First-principles data

1. outward diffusion of hydrogen at the ε-TaN(10-11) surface with N termination, 8 H adatoms per cell (9.5 nm⁻²), the most weakly bound one resurfacing from its preferred site at most 2.15 Å deep to its preferred surface site while the rest remain adsorbed: RPBE on rescaled rev-vdW-DF2 geometries (remark: not checked against measurements; the highest saddle may be that of a move along the surface; the saddle leads to a state with another adatom moved; not the effective barrier, as the route passes a lower minimum that would trap the atom) energy of the saddle point relative to the starting site, without zero-point energy 1.30 eV
2. N penetration into NiSi(010) (Ni/Si termination), cell axes with b < a < c, weakest-bound atom of 5.2 N/nm² adsorbed (3 per cell), the other adatoms kept on the surface, from the most stable site within the top 2.15 Å to the most stable site 2.15–4.3 Å below the surface: RPBE on rescaled rev-vdW-DF2 geometries (remark: not checked against measurements; not the effective barrier, as the route passes a lower minimum that would trap the atom) energy of the saddle point relative to the starting site, without zero-point energy 1.38 eV
3. inward diffusion of fluorine at the Si-terminated (021) surface of C49 TiSi2, axes a < c < b, the most weakly bound atom of an adsorbed layer of 9.8 F atoms/nm² (8 per cell), with the others left on the surface, from its most stable site up to 2.37 Å deep to that 2.37 to 4.73 Å deep: BEEF-vdW on rescaled rev-vdW-DF2 geometries (remark: not checked against measurements; the real surface would probably be partly covered by its own adatoms; a host atom moved far off its site; metastable, as a structure with a displaced host atom lies lower; the saddle leads to a state with a displaced host atom; not the effective barrier, as the route passes a lower minimum that would trap the atom) energy of the saddle point relative to the starting site, without zero-point energy 0.28 eV